At the DFT (PBEsol) level, AuSbTe (C2/m) shows a lattice constant a of 7.524 Å, a lattice constant b of 4.226 Å, a lattice constant c of 9.819 Å, a density of 9.497 g/cm³, a mean distance to the nearest neighbour of 2.759 Å and a mean distance from Au to its 7 nearest neighbours of 2.899 Å.
At the r²SCAN+D3(BJ)-ATM+SOC level, the neutral Y vacancy (V_Y) in LaYInGa (P4mm) (32-atom cell) shows a density of states within about 0.4 eV of the Fermi level of 0.603 states/eV per atom.
At the HSE06 hybrid DFT level, the (110) facet of La6Co2N (C2/m) (11.2 Å film) shows a density of states within about 0.2 eV of the Fermi level of 0.732 states/eV per atom.
According to rev-vdW-DF2, TaMo3S7Te (P3m1) has a density of states within about 0.4 eV of the Fermi level of 0.249 states/eV per atom.
According to r2SCAN meta-GGA, CaHfIrGa (F-43m) (remark: doubtful) has a mean electron effective mass of 0.73 electron masses.
According to r2SCAN meta-GGA, Pd substituting for W in BaWO4 (C2/c) (1 in 4) has a substitution energy of 12.17 eV.
At the PET-MAD-S 1.6 (machine-learned potential) level, MgAg2Cu (I4/mmm) shows a shear modulus (Hill average) of 32.82 GPa, a Young's modulus (Hill average) of 87.00 GPa, an elastic constant C11 of 104.1 GPa, an elastic constant C12 of 76.11 GPa, an elastic constant C13 of 71.72 GPa and an elastic constant C33 of 100.5 GPa.
At the DFT (PBEsol) level, the (100) facet of La2Sc2Sb2P (I4/mmm) (12.0 Å film) shows a surface energy of 0.83 J/m².
At the HSE12 level, F substituting for O (F_O) (next to 1 Al and 1 Si) in Ca3Al3Si2SbO14 (P321) (1 in 42) shows a calculated widest gap near the Fermi level of 3.605 eV, a calculated gap between filled and empty levels of 1.871 eV, a net spin moment of the cell of 1 μB and a largest spin moment on one atom of 0.384 μB.
At the r²SCAN+rVV10 level, a sheet of PbBi2Po4 (R-3m) (2 layers) shows a calculated smallest direct gap of 0.469 eV.
According to DFT-LDA, the (010) facet of Bi2Te2Se (P21/m) (6.5 Å film) (remark: doubtful: the cell's symmetry or starting geometry may have kept it from a lower structure) has a calculated band gap of 0.30 eV. Experiment gives Bi2Te2Se (R-3m) a band gap of 0.3 eV (n-type).
According to HSEsol, neutral antisite P on the In sublattice (P_In) (site 2 of 3) in ordered In0.75Ga0.25P (I212121) (32-atom cell) (remark: doubtful) has a net spin moment of the cell of 0.000 μB.